First-principles data

rhombohedral ordered Mg0.8Zn0.2O (R-3m, no. 166) (-1.5% uniaxial strain along [0001]) was studied in DFT-PBEsol, where its energy relative to the unstrained cell equals 2.170 meV/atom and its uniaxial stress, positive in tension equals -4.646 GPa.

tetragonal VLi2Se2 (P-4m2, no. 115) (P-4m2 order with 67% unlike pairs) was studied in DFT-r2SCAN, where its density of states within about 0.4 eV of the Fermi level equals 0.297 states/eV per atom, its spin polarisation near the Fermi level equals 97.87 % and its largest spin moment on one atom equals 2.574 μB.

Within DFT-PBEsol, fluorite-type ScH2 (Fm-3m, no. 225) (+1% biaxial strain in the (001) plane) is found to have a lowest optical phonon at the zone centre (negative if imaginary) of 1005 cm⁻¹.

rhombohedral MoSnLi2O6 (R-3, no. 148) (-3% biaxial strain in the (0001) plane) was studied in DFT (LDA), where its volume equals 9.8 Å³ per atom.